First-principles data

| Compound | Symmetry | System | Theory | Remark | Result |
|---|---|---|---|---|---|
| cubic AlIr | Pm-3m | vacancy-mediated La diffusion, replacing aluminum, with an aluminum-site vacancy as its partner | PBEsol on r²SCAN geometries | not checked against measurements | solute-vacancy binding energy (positive if they attract) 0.23 eV |
| pristine Ti(0001) | - | C atom (in C2H6N; bonded to 3 H and N, and to 2 Ti of the surface) of reacted SiMe2(NMe2)2 (split into C4H10NSi (on Ti), 2 × H (on Ti) and C2H6N (on Ti)), adsorption density 0.84 nm⁻² | RPBE ΔSCF on r²SCAN+rVV10 geometries | not checked against measurements; other products may be lower | core-level C 1s binding-energy shift (relative to C bonded to 3 H and N in gaseous SiMe2(NMe2)2, after adding the adsorbate-free surface's work function) -0.75 eV |
| diamond cubic Si | Fd-3m | (B(Si)–Te(Si)) defect complex, charge 0, spin 1/2, about Cs symmetry, nucleus: Te with 1 B at 2.40 Å and 3 Si at 2.64 to 2.66 Å, part of the defect, 2.66 Å from the atom with the most spin | r²SCAN on HSE06 geometries | the cell is far too small for this state; sensitive to the k-mesh; the isotropic part lacks core polarization; in a test radical the isotropic part was over 25% off the all-electron value | isotropic ¹²⁵Te hyperfine coupling a -2828 MHz; axial ¹²⁵Te hyperfine coupling b (A∥ = a + 2b) -6.71 MHz |
| aminated monoclinic HfO2(001) with 3.8 bridging NH2 and 3.8 bridging OH per nm² | - | recoil ejection of H from the surface, outward normal impulse on the hydrogen atom, bound to 1 surface oxygen atom and recessed 1.39 Å from the highest atom, 1.06 nm² simulation cell at 0 K | r²SCAN | - | length of its H-O bond to the surface (before the kick) 1.00 Å; Bader charge of the kicked H (before the kick) 0.67 e; mean Bader charge of the O bonded to it (before the kick) -1.37 e |
| polar orthorhombic (Pca21) HfO2 with Sr on 3.12% of the cation sites and W on 3.12% of the cation sites | - | stress-free, one quasi-random Hf30SrWO64 cell, lowest unconstrained path found for polarization reversal in 32 formula units | PBEsol | not checked against measurements; its saddle is one of uniform reversal | switching barrier 47.2 meV per formula unit |
| interstitial hydrogen near the interface between amorphous HfO2 and the underlying amorphous Al2O3 | - | host a-Al2O3, depth from interface 1: 1.9 Å, bonded neighbors: 1 O at q = +1, 2 Al at q = -1, Fermi level: VBM of a-HfO2, reservoir: H2 molecules | HISS | one site in one model; the H stays a proton, with its electrons on the stack's own atoms; not checked against measurements | formation energy (charge 0) 1.99 eV |
| tetragonal SrTiO3 | I4/mcm | vacancy of Sr, net spin 1 μB at charge -1 and 0 μB at charge -2 | HSE06 | one charge is never the lowest (negative U); depends on the cell's size; may include a distortion of the host itself; from an extrapolated curve; such barriers missed their lab check, and real ones can be far lower | Marcus capture barrier (electron capture at charge -1) 0.66 eV; classical capture barrier from the configuration-coordinate curves (hole capture at charge -2) 0.19 eV; Marcus capture barrier (hole capture at charge -2) 0.19 eV |
| amorphous Ga2O3 | - | O atom (bonded to 3 Ga at 1.82 to 1.99 Å), quenched structure 5, no defects | r²SCAN with semicore states | such values missed their lab check; a learned potential made the glass | quadrupole coupling C_Q of ¹⁷O 5.36 MHz |
| Ga-Zn-O in the amorphous phase (Ga:Zn at. ratio 1:2) | - | O atom (bonded to 1 Ga and 2 Zn; 2.95 Å from the defect) at interstitial H (charge -1; as H on metal; nearest metals Ga at 1.7 Å, Zn at 1.7 Å, Ga at 2.6 Å, Zn at 2.9 Å and Zn at 3.3 Å) | LAK on r²SCAN geometries | such values missed their lab check; a learned potential made the glass; usually not the lowest form at this charge | quadrupole coupling C_Q of ¹⁷O 2.38 MHz |
| 4H-SiC(0001) with single-bilayer steps and hydrogen passivation everywhere but the reaction site | - | reaction H(g) + NH2* → NH* + H2(g) (abstraction by a radical) at a surface C atom at a step's edge, next to an H-covered C atom, in-plane cell area 2.62 nm² | transition-state theory on ωB97M-V//r²SCAN+rVV10 | r2SCAN+rVV10 missed its lab check on barriers | log10 of the rate of crossing the barrier in s⁻¹ (from the gas at 1 Torr, per free site, 1100 °C) 4.3; log10 of the rate of crossing the barrier in s⁻¹ (from the gas at 1 Torr, per free site, 1350 °C) 4.5; log10 of the rate of crossing the barrier in s⁻¹ (from the gas at 1 Torr, per free site, 1600 °C) 4.6 |
| bare Ir(111) surface | - | band of the W-Cl stretch of Cl bonded to W (one mode per cell) at the reacting site after the step WCl5 → WCl4* + Cl*, slab model with a cell area of 1.0 nm² | rev-vdW-DF2 | not checked against measurements; the product may have lower forms | infrared intensity (per cell, field normal to the surface) 19 km/mol |
| gas-phase ligand exchange Mo(N(CH3)2)4 + AlCl3 → Mo(N(CH3)2)3Cl + Al(N(CH3)2)Cl2 | - | - | PBE0-D3(BJ)//ωB97X-D3(BJ) | not checked against measurements | reaction enthalpy at 298 K -13.5 kJ/mol |
| V substituted at the Ru position in non-crystalline Ru50Ti50 | - | averaged over sites | PBEsol on r²SCAN geometries | the same calculation in r2SCAN missed its lab check; a learned potential made the glass; sites were chosen for an easy hop of the host's atom | activation energy of the vacancy hop relative to Ru's own (barrier difference less binding) 0.08 eV |
| interstitial Si near the interface of SiO2 on Si(001) (model 3) | - | in SiO2 (amorphous), d = 0.2 Å from interface 1, bonded neighbours 2 O + 2 Si and 1 O + 2 Si in charge states +2 and 0, respectively | HSE06 | one site in one model; one charge is only metastable; the defect moves or rebonds away from this site; its depth differs with its charge; this method missed its lab check | transition level above valence band of Si (+2/+1) -0.53 eV; transition level below conduction band of Si (+2/+1) 1.66 eV; transition level above valence band of amorphous SiO2 (+2/+1) 2.91 eV; transition level below conduction band of amorphous SiO2 (+2/+1) 4.56 eV |
| Ge(001)-2x1:H | - | reaction SnCl4(g) + H* → SnCl3* + HCl(g) (exchange with a surface group; the two bonds swap partners) at a surface Ge atom, 2.56 nm² simulation cell | RPBE//r²SCAN+rVV10 | not checked against measurements | adsorption energy before reaction (negative if bound) 0.47 eV; reaction energy (from the separated reactants to the separated products) -0.06 eV |
| baddeleyite (ZrO2) | - | (Al(Zr)–Sc(Zr)) defect complex, charge -1, spin 1/2, about C1 symmetry, nucleus: Al with 6 O at 1.86 to 2.05 Å, part of the defect, 2.05 Å from the atom with the most spin | HSE06 | this charge is never the stable one; the isotropic part lacks core polarization | isotropic ²⁷Al hyperfine coupling a -18.7 MHz; axial ²⁷Al hyperfine coupling b (A∥ = a + 2b) 0.91 MHz |
| In-Ga-Zn oxide (amorphous, 2:3:1 metal atomic ratio) | - | O atom (bonded to 4 In; 3.44 Å from the defect) at an O vacancy (charge +2; the missing O was bonded to 4 In; nearest metals In at 2.0 Å, In at 2.3 Å, In at 2.3 Å, In at 2.4 Å and Ga at 3.8 Å) | HSE06 on r²SCAN geometries | such values missed their lab check; a learned potential made the glass; includes a lasting rearrangement of the glass | quadrupole coupling C_Q of ¹⁷O 3.07 MHz |
| zinc-blende InP | F-43m | (Si(In)–v(P)) defect complex, energetically preferred configuration in each charge state | HSE06 | - | relaxation volume (charge +1, Fermi level at the valence band top) -21.7 Å³; relaxation volume (charge +1, Fermi level at the conduction band bottom) -7.6 Å³; slope of the formation energy with tensile biaxial strain in the (001) plane (charge +1, Fermi level at the valence band top, minimum over orientations) 66 meV/%; slope of the formation energy with tensile biaxial strain in the (001) plane (charge +1, Fermi level at the valence band top, maximum over orientations) 129 meV/%; slope of the formation energy with tensile strain under uniaxial stress along [110] (charge +1, Fermi level at the valence band top, minimum over orientations) -3 meV/%; slope of the formation energy with tensile strain under uniaxial stress along [110] (charge +1, Fermi level at the valence band top, maximum over orientations) 131 meV/% |
| gas-phase abstraction Co(EtCp)2 + OH → Co(cyclo[C(CHCH3)CHCHCHCH])(EtCp) + H2O | - | - | r²SCAN-D4//ωB97X-D3(BJ) | the same calculation in ωB97M-V missed its lab check on transition metals' reaction enthalpies | reaction enthalpy at 298 K -128.3 kJ/mol |
| reaction Ru(tmm)(CO)3* → Ru(CH2C(CH)CH2)(CO)3* + H* on Al-terminated RuAl(100) precovered with 1.9 tmm per nm² | - | 1.61 nm² cell, tmm: trimethylenemethane | r²SCAN+rVV10//rev-vdW-DF2 | the same calculation in rev-vdW-DF2 missed its lab check on clean surfaces' barriers | activation barrier from the adsorbed reactant 1.37 eV |
| reaction ScCp2* + H* → Sc(Cp)* + CpH* on Sc/Si-terminated ScSi(010) (axes c < a < b) | - | - | RPBE//rev-vdW-DF2 | this method puts whole depositions too far uphill | reaction energy (each species adsorbed separately) 1.77 eV |
| N on O's site near the interface of amorphous Al2O3 on β-Ga2O3(-201) | - | 3.3 Å into the β-Ga2O3 from interface 1 | HISS | one site in one model; shallow levels aren't counted; includes a wider rearrangement of the stack; a more oxidized form may be more stable; a charge that is stable in HSE06 wasn't tried in r2SCAN | stable charge with the Fermi level at the VBM of β-Ga2O3 5 e; stable charge with the Fermi level at the CBM of β-Ga2O3 -1 e |
| clean (10-10) surface of GaN | - | C atom (bonded to F and 2 C, and to Ga of the surface; one of 2 alike) of intact adsorbed hexafluorobutadiene, adsorption density 1.01 nm⁻² | HSE06 ΔSCF on r²SCAN+rVV10 geometries | its lab check passed, but had no case like this | core-level C 1s binding energy (from the vacuum level of the adsorbate-free surface, calibrated to one measured line) 290.96 eV |
| Ga-Zn-O in the amorphous phase (Ga:Zn at. ratio 5:1) | - | O atom (bonded to 2 Ga and 1 Zn; 2.28 Å from the defect) at an O vacancy with one H 2.0 Å away (charge -1; as H on metal; the missing O was bonded to 3 Ga; the metals nearest to the vacant site are Ga at 1.2 Å, Ga at 1.5 Å, Ga at 2.9 Å, Ga at 3.3 Å and Ga at 3.5 Å) | r²SCAN | such values missed their lab check; a learned potential made the glass; metals trap two of the electrons; includes a lasting rearrangement of the glass; the sign means little, as η is near 1 | quadrupole coupling C_Q of ¹⁷O -5.96 MHz; field-gradient asymmetry η 0.92 |
| gas-phase dissociative ionization e⁻ + ScCp2Br → ScCp2⁺ + Br + 2 e⁻ | - | - | PBE0-D3(BJ)//ωB97X-D3(BJ) | not checked against measurements | thermochemical threshold energy at 0 K 9.49 eV |
| initially bare HfN(100), after adsorbing 19.6 F per nm² | - | reaction HF(g) → F(surface) + 1/2 H2(g), 0.81 nm² cell | RPBE//r²SCAN+rVV10 | not checked against measurements; a rebuilt layer, which a real surface needn't reach; the slab may be too thin | mean reaction energy (from zero up to this coverage) -1.71 eV |
| NaCl-type MgO supercell (16 f.u.) with 1 Ge substituting for Mg and 1 Mg vacancy | - | most favorable arrangement found, cell and ions relaxed, space group I4/mmm, referred to pseudo-cubic axes a ≤ b ≤ c | PBEsol | not checked against measurements | lattice constant a 4.205 Å; lattice constant b 4.205 Å; lattice constant c 4.210 Å; volume per formula unit 18.61 Å³ |
| the transition state of the gas-phase ligand exchange MoBr4 + SiH3N(CH3)2 → Mo(N(CH3)2)Br3 + SiH3Br | - | triplet path | ωB97X-D3(BJ) | - | Mo-Br distance (breaking bond) 2.68 Å; Mo-Br Mayer bond order (breaking bond) 0.51; Si-N distance (breaking bond) 2.30 Å; Si-N Mayer bond order (breaking bond) 0.32; Mo-N distance (forming bond) 1.99 Å; Mo-N Mayer bond order (forming bond) 0.81 |
| (101)-oriented alpha-cristobalite SiO2 with 4.9 Q3 Si-OH surface sites per nm² | - | band of the Se-H stretch of SeH bonded to Hf (one mode per cell) at the reacting site after the step O-HfCl3* + H2Se → O-HfCl2(SeH)* + HCl (earlier: HfCl4 binds at O-H and loses Cl as HCl), slab model with a cell area of 1.6 nm² | PBEsol | not checked against measurements; the product may have lower forms; rough, from few k-points | infrared intensity (per cell, summed over both in-plane directions) 1.2 km/mol |
| ZrHfO4 | P-1 | Ba(Zr) center, chemically ordered alloy | DD-RSH-CAM | - | distance from the Ba atom to its nearest neighbour, O (charge +4) 2.43 Å; displacement of the Ba atom from the lattice site (charge +4) 0.39 Å; distance from the Ba atom to its nearest neighbour, O (charge 0) 2.36 Å; displacement of the Ba atom from the lattice site (charge 0) 0.60 Å; distance from the Ba atom to its nearest neighbour, O (charge -2) 2.33 Å; displacement of the Ba atom from the lattice site (charge -2) 0.23 Å |
| pristine Cu(111) | - | surface Cu atom (bonded to 9 Cu, and to Cl of the adsorbate; level with the adsorbate-free surface's top heavy atom; one of 6 alike) beside the adsorbed product of the step WCl4* → WCl3* + Cl* (earlier: WCl5 dissociates at its bond to Cl), adsorption density 1.14 nm⁻² | r²SCAN ΔSCF on r²SCAN+rVV10 geometries | its lab check passed, but had no case like this; the product may have lower forms | core-level Cu 2p3/2 binding energy (from the Fermi level, calibrated to one measured line) 932.58 eV; core-level Cu 2p3/2 binding-energy shift (relative to the substrate's own line) -0.23 eV; initial-state part of the Cu 2p3/2 shift (relative to the substrate's own line) -0.38 eV; final-state (screening) part of the Cu 2p3/2 shift (relative to the substrate's own line) 0.15 eV |
| As at the Cu(111)/β-Si3N4(0001) coincidence interface | - | on the most strongly compressed Cu site, 0.50 nm²/solute, 9:1 matched surface cells, rotated 0°, Si3N4 strained by -0.3%/-0.3% | r²SCAN | not checked against measurements; an idealized interface, with no sites tried inside the Si3N4 | segregation energy from a substitutional site in bulk Cu (negative if bound) -0.08 eV |